Simulation summary

r2SCAN+rVV10 gives triclinic Na₇Cu₂Ag₂TlAs₄ (#1) a formation energy of -0.4 eV per atom.

DFT-r2SCAN predicts that orthorhombic CuNi₂Te₂ (#25) has a formation energy of -0.1 eV per atom.

DFT-r2SCAN gives rhombohedral ZnAl₄ (#166) a formation energy of 0.0 eV per atom.

DFT-r2SCAN gives cubic HfZr₆Se₈ (#225) a formation energy of -1.3 eV per atom.

r2SCAN+rVV10 predicts that PbHg6Al8Te20 (P1) has a formation energy of -0.4 eV per atom.

DFT-r2SCAN gives trigonal ordered Mg₀.₂Zn₀.₈S (#156) a formation energy of -1.1 eV per atom.

r2SCAN+D4 predicts that Lu2C (R-3m) has a formation energy of -0.5 eV per atom.

When SrS (cubic, Fm-3m) is measured, the formation enthalpy is -452.7 kJ/mol (298 K). r2SCANh predicts that SrS (F-43m) has a formation energy of -2.2 eV per atom.

DFT-r2SCAN predicts that tetragonal TlBO₂ (#76) has a formation energy of -2.0 eV per atom.

LAK predicts that TiNiSn (F-43m) has a formation energy of -0.4 eV per atom.

r2SCAN+rVV10 gives tetragonal YBi₂Cu₃O₄Cl (#99) a formation energy of -1.5 eV per atom.

HSEsol gives orthorhombic K₄₀BiCu₇O₁₆Se₈ (#44) a formation energy of -1.1 eV per atom.